First-principles data

K6B2AsP3 (P1) was studied in DFT-PBEsol, where its hole effective mass m_h* harmonically averaged over directions equals 1.129 m₀, its Voigt–Reuss–Hill shear modulus equals 8.09 GPa, its aggregate Young's modulus Y (VRH) equals 21.34 GPa, its Γ-point frequency of the computational cell's topmost phonon branch equals 1106 1/cm, its K3BP2–K3BAs2 mixing energy (C2/c endmembers as reference) equals 0.318 meV/atom and its polycrystalline Poisson's ratio ν (Hill average) equals 0.318.

Within DFT-PBEsol, Ca2TaN3 (C2/c) is found to have a hole effective mass m_h* harmonically averaged over directions of 0.523 m₀, a Voigt–Reuss–Hill shear modulus of 54.17 GPa, an aggregate Young's modulus Y (VRH) of 142.4 GPa, a polycrystalline Poisson's ratio ν (Hill average) of 0.314 and an aggregate compressional wave velocity V_P of 5.988 km/s.

MgIn2HfO6 (R3) was studied in AK13, where its hole effective mass m_h* harmonically averaged over directions equals 2.809 m₀.

RbCaSbBr6 (P312) was studied in DFT-r2SCAN (remark: doubtful: two programs disagree under PBEsol), where its hole effective mass m_h* harmonically averaged over directions equals 9.167 m₀.